α-cristobalite SiO2 cut along the (101) plane and hydroxylated to 4.9 Q³ Si–OH groups per nm², etch step (*CH2)Si(CH3)3 + HF(g) → *CH3 + SiF(CH3)3(g) (HF breaking the last Si-C back bond), 1.63 nm² supercell by r²SCAN+rVV10 -> calculated electronic band gap of the thin slab prior to the step, with surface states included 5.77 eV, calculated HOMO–LUMO gap of the thin slab at the transition state, including surface states 5.66 eV, calculated thin-slab E_gap incl. surface states after reaction and desorption of any volatile product 6.58 eV
bare (1-102)-oriented α-Al2O3 surface, etch step *OH + *OH → *O + H2O(g) (H2O forming from OH and a neighbouring OH; once the site has reacted with 2 HBr), 1.22 nm² supercell by HSE06-D3(BJ)//r²SCAN+rVV10 -> calculated HOMO–LUMO gap of the thin slab at the transition state, including surface states 4.86 eV, calculated thin-slab E_gap incl. surface states after reaction and desorption of any volatile product 4.55 eV, highest occupied energy level of the slab relative to vacuum after the reaction step and removal of any gaseous product -7.07 eV, lowest unoccupied orbital energy ε_LUMO of the slab relative to E_vac (post-step, any volatile product removed) -2.52 eV
H-terminated Si(110) (one H per surface Si atom), etch step (*Si)(*SiH)2Si• + HF(g) → (*Si)(*SiH)2SiF + H(g) (the dangling bond taking F from HF), 1.25 nm² supercell by HSE06-D3(BJ)//r²SCAN+rVV10 (remark: its k-points omit Γ, so the gap may be too wide) -> calculated electronic band gap of the thin slab prior to the step, with surface states included 1.57 eV, vacuum-aligned HOMO level of the starting slab -5.28 eV, E_LUMO (slab, before reaction, vs. vacuum) -3.71 eV, calculated thin-slab E_gap incl. surface states after reaction and desorption of any volatile product 2.51 eV, highest occupied energy level of the slab relative to vacuum after the reaction step and removal of any gaseous product -5.70 eV, lowest unoccupied orbital energy ε_LUMO of the slab relative to E_vac (post-step, any volatile product removed) -3.19 eV
monoclinic HfO2(001) bearing 7.6 bridging OH per nm² (hydroxylated), reaction O-AlMe2* + H2O → O-AlMe(OH)* + CH4 (co-reactant's ligand exchange; following O-H* + AlMe3 → O-AlMe2* + CH4; the grafted Al is bonded to two O and one OH of the surface), 1.06 nm² surface cell by HSE06-D3(BJ)//r²SCAN+rVV10 -> calculated thin-slab band gap with surface states for the starting surface 4.78 eV, vacuum-referenced highest occupied level of the unreacted slab -6.77 eV, pre-reaction slab LUMO (vs. vacuum) -1.99 eV, calculated energy gap of the reacted thin slab including surface states once any gaseous product has left 5.16 eV, highest occupied level of the slab relative to the vacuum level after the reaction and removal of any gaseous product -7.19 eV, lowest unoccupied orbital energy of the slab on the vacuum scale after the step, once any gaseous product has left -2.03 eV
β-Si3N4(0001) slab capped with 6.0 OH/nm² and 6.0 NH/nm², etch step (*N)2(*NH)SiF + HF(g) → (*N)(*NH)SiF2 + *NH (HF breaking the Si-N back bond (to *N), with a neighbouring group of the surface as the proton's relay), 1.50 nm² supercell by r²SCAN+rVV10 (remark: one edge is a state of the slab's back; the surface is metastable, as it has a lower form) -> calculated electronic band gap of the thin slab prior to the step, with surface states included 4.62 eV, calculated energy gap Eg of the thin slab with its surface states after reaction, before product desorption 4.64 eV
AlN(10-10), otherwise clean, reaction AlCl3(g) + NH2* → NH(AlCl2)* + HCl(g) (exchange with a surface group; the two bonds swap partners) at a surface Al atom, an adjacent N capped with H, A_cell = 1.23 nm² by r²SCAN+rVV10 (remark: its k-points omit Γ, so the gap may be too wide) -> calculated thin-slab band gap with surface states for the starting surface 3.15 eV, calculated energy gap of the reacted thin slab including surface states once any gaseous product has left 3.28 eV
NH2/OH/NH-terminated a-Si2N2O (1.7, 3.4 and 3.4 groups/nm², respectively), etch step (*N)(*O)2Si(NH2) + HF(g) + NH3(g) → (*N)(*O)SiF(NH2) + *OH + NH3(g) (HF breaking the Si-O back bond, with NH3 as the proton's relay), at the silicon atom that originally has 1.63 and 1.64 Å Si-O bonds and 1.71 and 1.72 Å Si-N bonds, losing the 1.63 Å bond, 1.18 nm² per cell by HSE06-D3(BJ)//r²SCAN+rVV10 (remark: one patch of a glass that a learned potential made; one site of one small amorphous model; the surface is metastable, as it has a lower form) -> calculated electronic band gap of the thin slab prior to the step, with surface states included 5.19 eV, vacuum-aligned HOMO level of the starting slab -6.25 eV, E_LUMO (slab, before reaction, vs. vacuum) -1.06 eV
H-terminated Ge(110) (one H per surface Ge atom), etch step (*Ge)(*GeH)2GeH + HCl(g) → (*GeH)2GeHCl + *GeH (HCl breaking the Ge-Ge back bond), 1.36 nm² supercell by HSE06-D3(BJ)//r²SCAN+rVV10 (remark: its k-points omit Γ, so the gap may be too wide) -> calculated electronic band gap of the thin slab prior to the step, with surface states included 2.47 eV, vacuum-aligned HOMO level of the starting slab -5.15 eV, E_LUMO (slab, before reaction, vs. vacuum) -2.68 eV, calculated HOMO–LUMO gap of the thin slab at the transition state, including surface states 1.58 eV, calculated energy gap Eg of the thin slab with its surface states after reaction, before product desorption 2.48 eV